Calculations on the band of the torsion of CH3 bonded to C (mixed with the skeletal bend at N bonded to two C and Si; rock of CH3 bonded to C; one mode per cell) at the reacting site after the step O-SiMe3* + SiH2(NEt2)2 → O-SiH2(NEt2)* + SiMe3(NEt2) (earlier: SiMe3(NMe2) binds at O-H and loses NMe2 as HNMe2) on OH-terminated α-cristobalite SiO2(101) with 4.9 single Si-OH groups per nm² (in-plane cell area of 1.6 nm²) with r²SCAN+rVV10 (remark: the product may have lower forms; less sure, as it couples to atoms that were held) yield a share of the named motion in the band of 36 %.